According to HSE12s, Au₈CuAgIn₂ (Pmmm) (superlattice with a 1 + 1 repeat) has a DOS within ~0.4 eV of E_F of 0.256 states/eV per atom. According to LAK, Ag4Si2TeSSe4 (Cm) (1 + 1 superlattice) has an electron effective mass m* of 0.20 m0. According to MGGAC, B₂AsP (P4̄m2) (superlattice with a 4 + 4 repeat) has a theoretical band gap E_g of 1.30 eV. At the HSE06 level, SmInSe₂ (R3̄m) shows a theoretical band gap E_g of 0.00 eV. At the PBEsol level, SrCo2Ga (Pmmn) shows a formation energy of -0.10 eV/atom. At the MVS level, Nb₂Ir₃Ru₃ (P6̄m2) (superlattice with a 1 + 1 repeat) shows a DOS within ~0.4 eV of E_F of 0.944 states/eV per atom. At the r2SCAN level, TaRhCuPt3 (R3m) shows a mass per unit volume of 16.96 g cm⁻³, an average nearest-neighbor distance of 2.500 Å, a unit cell dimension a of 5.234 Å, a unit-cell edge length c of 11.54 Å and an average distance from Pt to its 6 nearest neighbors of 2.560 Å. At the BEEF-vdW level, ZnCN₂ (R3̄m) (remark: doubtful) shows an orientationally averaged effective hole mass (harmonic average) of 0.923 m0. At the PET-OMat-S (machine-learned potential) level, MoWCo₈Pt₂ (P4̄m2) (superlattice with a 1 + 1 repeat) shows a modulus of rigidity (Hill average) of 89.81 GPa, a VRH Young's modulus of 229.1 GPa, a ν (Hill average) of 0.276, an isotropic aggregate V_P of 4.718 km s⁻¹, a speed of sound (shear waves, polycrystal) of 2.625 km s⁻¹ and a θ_D^el of 378.9 K. According to HSE06, AgLaPt₂Al₂ (P3̄m1) has a formation energy of -1.00 eV/atom. At the PBEsol level, Mo₂SiP (Pmc2₁) (superlattice with a 1 + 1 repeat) shows a formation energy of -0.50 eV/atom. At the PET-OMat-S (machine-learned potential) level, WPt₄ (I4/m) shows an atomic volume of 15.5 Å^3/atom. At the HSE06 level, Cs2NiRhS4 (P2/c) (2 + 2 superlattice) shows an atomic volume of 22.2 Å^3/atom. According to TM, V₂Ru₄ZnSi (P4/mmm) (superlattice with a 1 + 1 repeat) has a DOS within ~0.4 eV of E_F of 0.260 states/eV per atom. At the PBEsol level, AlS (I4/mmm) shows a formation energy of -0.77 eV/atom. At the rev-vdW-DF2 level, Fe₂CuCo₂NiCdGa (Pmm2) (superlattice with a 1 + 1 repeat) shows a DOS within ~0.4 eV of E_F of 0.754 states/eV per atom, a spin polarisation in the vicinity of the Fermi level of -49.11 % and a highest spin magnetic moment among all atomic sites of 2.752 Bohr magnetons. According to r²SCAN+D3(BJ), a 2D form of Ni₃GaTe₂ (double layer, interlayer rotation 180°, Te–Te eclipsed across the interface) has a unit cell dimension a of 3.932 Å, an average nearest-neighbor distance of 2.443 Å, a separation of the outermost nuclei along the surface normal of 13.69 Å and a distance between the centres of the two layers of 8.688 Å. At the r2SCAN level, Y3PtZn2 (P4/mmm) shows a mass per unit volume of 7.438 g cm⁻³, an average nearest-neighbor distance of 3.033 Å, a unit cell dimension a of 3.540 Å, a unit-cell edge length c of 10.55 Å and an average distance from Pt to its 8 nearest neighbors of 3.016 Å. According to PBEsol, Sc₃GeS₂ (Immm) has an atomic volume of 18.1 Å^3/atom. At the MACE-MPA-0 (machine-learned potential) level, Ti₂Ru₃Bi₂ (R3m) shows an incompressibility of 175 GPa. According to r2SCAN, ZrMnCoPb (F4̄3m) (remark: not the ground state; doubtful: the cells may be in different spin or electronic states, so their differences needn't come from the stated change) has a magnetization M of 1.13 μ_B/atom. At the B1WC level, tetragonal BaO₂ (I4/mmm) shows a theoretical band gap E_g of 3.56 eV. According to PBEsol, Fe₂Co₂Ni₃Pd₃ (Pc) (superlattice with a 2 + 2 repeat) has an atomic volume of 12.0 Å^3/atom. At the PBEsol level, Zn2SeS (P-4m2) (3 + 3 superlattice) shows an atomic volume of 20.7 Å^3/atom.